{"formula": "Tl₄TiSnF₁₂", "sg": "P3̄m1", "xc": "HSEsol", "theoretical electronic band gap [eV]": 4.84}
{"formula": "ordered Ga₀.₅Al₀.₅N", "sg": "P3m1", "xc": "PW91", "remark": "doubtful: it includes the strain energy of another functional's geometry", "energy per atom referenced to the Pmn21 structure [meV atom⁻¹]": 3.53}
{"formula": "Mg2NiOF4", "sg": "Cmc21", "xc": "PBE+U", "maximum local spin moment [Bohr magnetons]": 1.820}
{"formula": "DyV₂Fe₁₀", "sg": "Immm", "xc": "GGA-PBE", "mean atomic volume [Å³ per atom]": 12.9}
{"formula": "TaMoO4", "sg": "P-6m2", "xc": "rev-vdW-DF2", "mean atomic volume [Å³ per atom]": 11.9}
{"formula": "SrMn₃O₇", "sg": "Pmmn", "xc": "PBE+U", "a [Å]": 5.364, "b [Å]": 10.72, "c [Å]": 5.280}
{"formula": "Ba₂CeZrO₆", "sg": "P4/mmm", "case": "uniaxial strain ε = +2.4% along [110]", "xc": "GGA-PBEsol", "strain energy per atom [meV atom⁻¹]": 5.735, "axial stress under uniaxial loading (tensile positive) [GPa]": 4.843}
{"formula": "Ti3V2Ge3", "sg": "P63/mcm", "case": "+1.6% uniaxial strain along [0001], other dimensions held", "xc": "r²SCAN", "average nearest-neighbour interatomic distance [Å]": 2.560, "shortest V–neighbor distance in the first coordination shell [Å]": 2.556, "maximum first-shell V–neighbour separation r_max [Å]": 2.620}
{"formula": "Nb2PtNiSi2", "sg": "P21/m", "xc": "MACE-MPA-0 (machine-learned potential)", "ΔHf [eV/atom]": -0.78}
{"formula": "InSbSe₂Te", "sg": "R3m", "xc": "PBE+D3(BJ)", "lowest ω_opt(Γ) (< 0 if imaginary) [cm^-1]": 47.77}
{"formula": "Sr₂RuPbO₆", "sg": "I4/m", "xc": "LDA (VWN)", "N(E) within ~0.2 eV of EF [states/eV per atom]": 0.317, "DOS spin polarization near EF [%]": -80.55, "maximum local spin moment [Bohr magnetons]": 1.330}
{"formula": "YAg₃B", "sg": "Pm3̄m", "case": "cell parameters taken from YRh₃B", "xc": "GGA-PBEsol", "N(E) within ~0.2 eV of EF [states/eV per atom]": 0.380, "shear modulus (VRH average) [GPa]": 65.08, "Hill Young's modulus EH [GPa]": 180.1, "C11 [GPa]": 460.5, "C12 [GPa]": 157.7, "C44 [GPa]": 33.96}
{"formula": "InGaAlN₃", "sg": "Cm", "case": "uniaxial strain ε = +2% along [100]", "xc": "GGA-PBE", "remark": "doubtful", "hole effective mass (harmonic mean over directions) [m0]": 0.447}
{"formula": "LiCo₂GaO₄", "sg": "C2/m", "case": "pressure: 8 GPa", "xc": "GGA-PBEsol", "remark": "doubtful", "N(E) within ~0.2 eV of EF [states/eV per atom]": 0.150}
{"formula": "proustite (Ag₃AsS₃)", "case": "uniaxial strain ε = +1.5% along [0001]", "xc": "LDA", "conduction-band effective mass [m0]": 0.45}
{"formula": "NbTiSi4", "sg": "Amm2", "xc": "r²SCAN", "remark": "doubtful: it includes the strain energy of another functional's geometry", "ΔHf [eV/atom]": -0.47}